DFT results

TiCoRhPt [Pmmm] was studied in r2SCAN meta-GGA (remark: metallic, and in good metals electrons carry most of the heat), where its K/G equals 1.94, its P-wave velocity V_P equals 5.53 km s⁻¹, its transverse speed of sound equals 3.05 km s⁻¹, its average sound velocity equals 3.40 km s⁻¹, its characteristic Debye temperature Θ equals 423 K and its κ_ph,min equals 1.1 W/m-K.

Ag2SiF8 [C2/m] was studied in r2SCAN meta-GGA, where its second-order elastic constant C46 equals 3.2 GPa.

Within r²SCAN+rVV10, C3H4Cl2CuN2S [P21/c] is found to have a conduction-band effective mass at 4° from the c axis of 28 m0 and an electron m* (∥ b) of 29 m0.

Within r2SCAN meta-GGA, CuNi6W [No. 123] is found to have a mean Bader atomic volume of tungsten of 13.0 Å3, a mean Bader atomic volume of nickel of 10.9 Å3 and a mean Bader atomic volume of copper of 10.8 Å3.

GaFeHf2 [No. 123] was studied in r2SCAN meta-GGA, where its perceptual lightness L* equals 78, its a* (CIELAB colour) equals -3, its b* equals 2 and its metric chroma C*_ab equals 3.

PuCeRb2S4 [No. 10] was studied in r²SCAN+rVV10, where its Ce atomic magnetic moment μ(Ce) equals -0.98 μ_B and its Pu atomic magnetic moment μ(Pu) equals 4.75 μ_B.

Within r2SCAN meta-GGA, Y6Al3S14 [P3] is found to have a partial DOS of Y 4d states at E_F per eV and Y atom of 0.053, a partial DOS of Al 3p states at E_F per eV and Al atom of 0.010 and a partial DOS of S 3p states at E_F per eV and S atom of 0.44.

Within r2SCAN meta-GGA, Pd2IrY8 [No. 12] is found to have an occupation n_4d per Y atom of 2.1, a normalized first moment of the occupied Y 4d projected density of states about E_F of -1.53 eV, an occupation n_5d per Ir atom of 8.0, a normalized first moment of the occupied Ir 5d projected density of states about E_F of -2.72 eV, an occupation n_4d per Pd atom of 9.2 and a normalized first moment of the occupied Pd 4d projected density of states about E_F of -3.38 eV.

Within r²SCAN+rVV10, Ra2TeSe [No. 166] is found to have a mean Bader atomic volume of radium of 34.1 Å3, a mean Bader atomic volume of tellurium of 56.8 Å3 and a mean Bader atomic volume of selenium of 46.9 Å3.

Within r2SCAN meta-GGA, MoTa5 [No. 12] is found to have an absorptive part of the interband relative permittivity at 0.5 eV of 72, an absorptive part of the interband relative permittivity at 0.75 eV of 44, an absorptive part of the interband relative permittivity at 1 eV of 25, an absorptive part of the interband relative permittivity at 1.25 eV of 14, an absorptive part of the interband relative permittivity at 1.5 eV of 12 and an absorptive part of the interband relative permittivity at 2 eV of 14.

Within r²SCAN+U shifted to the HSE06 gap, InCoSr3O6 [No. 167] is found to have an index of refraction at 589 nm for light polarized perpendicular to the c-axis of 2.01 and a c-axis refractive index at 589 nm of 2.13.

Within r2SCAN meta-GGA, AlNbTa2 [No. 123] is found to have an absorptive part of the interband relative permittivity at 3 eV of 17 and an absorptive part of the interband relative permittivity at 5 eV of 10.

TaNaSb2O8 [No. 65] was studied in HSE06 hybrid DFT, where its calculated smallest direct band-gap energy E_g,dir equals 3.44 eV, its calculated band gap with SOC equals 3.45 eV and its calculated minimum vertical band gap in the presence of SOC equals 3.45 eV.

Ca5Pt [Pnma] was studied in r2SCAN meta-GGA, where its mean Bader atomic volume of calcium equals 26.7 Å3 and its mean Bader atomic volume of platinum equals 65.4 Å3.

Within r2SCAN meta-GGA, Ga2PdLu [No. 63] is found to have a real part ε_1 of the complex permittivity for 633 nm light of -2.8 and a dielectric loss factor ε″ at 633 nm wavelength of 19.

InIrSr2 [No. 38] was studied in r2SCAN meta-GGA (remark: metallic, and in good metals electrons carry most of the heat), where its K/G equals 2.21, its P-wave velocity V_P equals 3.03 km s⁻¹, its transverse speed of sound equals 1.61 km s⁻¹, its average sound velocity equals 1.80 km s⁻¹, its characteristic Debye temperature Θ equals 171 K and its κ_ph,min equals 0.36 W/m-K.

HfCs2IBr5 [No. 107] was studied in r²SCAN+rVV10, where its mean net atomic charge of Cs from Bader analysis equals 0.86 e, its mean net atomic charge of Hf from Bader analysis equals 2.29 e, its mean net atomic charge of I from Bader analysis equals -0.62 e and its mean net atomic charge of Br from Bader analysis equals -0.68 e.

Within r2SCAN meta-GGA, Cu2Pt5Rh2 [No. 12] is found to have a partial DOS of Rh 4d states at E_F per eV and Rh atom of 1.90, a partial DOS of Pt 5d states at E_F per eV and Pt atom of 1.05 and a partial DOS of Cu 3d states at E_F per eV and Cu atom of 0.41.

VZr15O32 [No. 1] was studied in r²SCAN+U, where its formation energy from the elements equals -3.74 eV/atom.

Y3BiO6 [Cmc21] was studied in r²SCAN shifted to the HSE06 gap, where its calculated blueshift of the absorption onset from the bandgap equals 0.08 eV, its lowest photon energy with direct absorption coefficient α_dir ≥ 10 μm⁻¹ equals 3.58 eV, its α at 589 nm (direct transitions only) equals 0.00 per μm and its theoretical maximum power conversion efficiency of a 0.5 μm thick solar cell from direct absorption equals 6.6 %.

Within r2SCAN meta-GGA, Ag2CuInS4 [I-4] is found to have a minimum copper–sulfur bond distance d_min of 2.25 angstrom, a minimum indium–sulfur bond distance d_min of 2.48 angstrom and a minimum silver–sulfur bond distance d_min of 2.49 angstrom.

Within HSE06 hybrid DFT, Al3Sr3N5 [No. 2] is found to have a calculated smallest direct band-gap energy E_g,dir of 3.54 eV and a calculated band gap with SOC of 3.36 eV.

HfTaAlC [P-6m2] was studied in r2SCAN meta-GGA, where its (ρλ)_max (worst transport axis) equals 21.2 ×10⁻¹⁶ Ω m².

LiBa4Pa3S12 [Im-3m] was studied in r2SCAN meta-GGA, where its non-SOC r2SCAN band gap equals 1.92 eV.

Within r2SCAN meta-GGA, NaLaTe2O8 [I-4] is found to have a hull distance of 45 meV per atom, a cohesive energy E_c of 4.46 eV/atom, a density of 5.37 g/cc and a ΔE_f with SOC of -1.762 eV/atom.

CuPtScY [No. 38] was studied in r2SCAN meta-GGA, where its spectral width of the indefinite-permittivity range equals 0.00 eV and its average interband ε₂ between 800 and 2500 nm equals 44.

Within r2SCAN meta-GGA, Ta2BaF12 [No. 1] is found to have a formation energy from the elements of -3.67 eV/atom.

Within r2SCAN meta-GGA, GaInSc4O [No. 63] is found to have an In-site V_zz of -2.58 ×10²¹ V/m², an asymmetry parameter η of the In EFG tensor of 0.13, a magnitude of the In quadrupole coupling constant of 48.2 MHz, a position of the highest-frequency peak in the indium NQR spectrum of 8.02 MHz, a Ga-site V_zz of -2.17 ×10²¹ V/m² and an asymmetry parameter η of the Ga EFG tensor of 0.07.

Within r²SCAN+rVV10, C5H6S4 [No. 15] is found to have a mean Bader atomic volume of carbon of 10.1 Å3, a mean Bader atomic volume of hydrogen of 6.0 Å3 and a mean Bader atomic volume of sulfur of 26.2 Å3.

Within r²SCAN+rVV10, K6H2I3Cl [No. 12] is found to have a hull distance of 48 meV per atom, a cohesive energy E_c of 2.61 eV/atom, a density of 2.65 g/cc and a ΔE_f with SOC of -1.276 eV/atom.

IrPtZnO6 [No. 163] was studied in r2SCAN meta-GGA, where its K/G equals 2.62, its P-wave velocity V_P equals 4.94 km s⁻¹, its transverse speed of sound equals 2.48 km s⁻¹, its average sound velocity equals 2.78 km s⁻¹, its characteristic Debye temperature Θ equals 372 K and its κ_ph,min equals 1.1 W/m-K.

Within r²SCAN+U, Cr2CuBiO8 [No. 119] is found to have a pressure coefficient of the band gap dE_g/dP of -5.3 meV/GPa, a calculated band gap volume deformation potential of 0.50 eV, a calculated logarithmic volume derivative of the minimum direct bandgap of 0.33 eV and a K of 94.6 GPa.